First-principles data

crystal & space group & system & theory & remark & typical spacing from one rhodium atom to the closest other rhodium atom [angstrom] & typical nearest-neighbor distance from Rh to Si [angstrom] & typical spacing from one silicon atom to the closest other silicon atom [angstrom] \\
\hline
RhSi & P213 & randomly placed Si atoms on Rh sites, 6.2 per 100 lattice sites, or 12% of the Rh sites & PBEsol & the lattice partly rebuilt itself on relaxing; a cell changed shape, which a film might not allow; not fully relaxed & 2.85 & 2.41 & 2.64 \\